{"formula": "Tl4RaSe7", "sg": "Cmm2", "case": "no spin", "xc": "r2SCAN+rVV10", "formation energy per atom [eV/atom]": -0.56}
{"formula": "orthorhombic Pb3O2Br2", "sg": "Pnma, No. 62", "xc": "r2SCAN+rVV10", "formation energy per atom [eV/atom]": -1.26, "expt.": "formation enthalpy -738.06 kJ/mol"}
{"formula": "hexagonal Mo3BaTe3", "sg": "P63/m, No. 176", "xc": "r2SCAN+rVV10", "formation energy per atom [eV/atom]": -0.73}
{"formula": "orthorhombic TaCuAgCsTe4", "sg": "Pma2, No. 28", "xc": "DFT (r2SCAN)", "formation energy per atom [eV/atom]": -0.56}
{"formula": "TiFe3Co8Al4", "sg": "Pm-3m", "xc": "DFT (r2SCAN)", "formation energy per atom [eV/atom]": -0.43}
{"formula": "trigonal AlLa2I2", "sg": "P-3m1, No. 164", "xc": "DFT (r2SCAN)", "formation energy per atom [eV/atom]": -1.09}
{"formula": "cubic PtScLiSi", "sg": "F-43m, No. 216", "xc": "DFT (r2SCAN)", "formation energy per atom [eV/atom]": -0.98}
{"formula": "Bi4WO8Te", "sg": "P-42m", "xc": "DFT (r2SCAN)", "formation energy per atom [eV/atom]": -1.42}
{"formula": "Li3Bi2Te", "sg": "P4/nmm", "xc": "r2SCAN+rVV10", "formation energy per atom [eV/atom]": -0.63}
{"formula": "CaYAlSi2", "sg": "Pnma", "xc": "DFT (r2SCAN)", "formation energy per atom [eV/atom]": -0.62}
{"formula": "Ca2N", "sg": "Pbcn", "xc": "r2SCAN+rVV10", "formation energy per atom [eV/atom]": -0.75}
{"formula": "Cu2GaAl2", "sg": "P-3m1", "xc": "DFT (r2SCAN)", "formation energy per atom [eV/atom]": -0.13}
{"formula": "monoclinic Ni2NaKO4", "sg": "C2/m, No. 12", "xc": "hybrid DFT (HSE06)", "formation energy per atom [eV/atom]": -1.26}
{"formula": "tetragonal Cr2AlGa2La3O12", "sg": "I41/acd, No. 142", "xc": "DFT (r2SCAN)", "formation energy per atom [eV/atom]": -2.99}
{"formula": "AgNb6S8", "sg": "P-6", "xc": "DFT (PBEsol)", "formation energy per atom [eV/atom]": -1.07}
{"formula": "rhombohedral AlCo3O6", "sg": "R3, No. 146", "xc": "DFT (r2SCAN)", "formation energy per atom [eV/atom]": -1.80}